DFT results

PbN₃Cl in P2₁/m, V_N⁰ (site 1 of 3), 40-atom supercell, referenced to the pure elements / mBEEF (remark: doubtful: it includes the strain energy of another functional's geometry) / formation enthalpy: -0.02 eV
WTa₃C₃ (112̄0) in R3m, 7.7 Å thick film / HSE06 / electron work function: 3.99 eV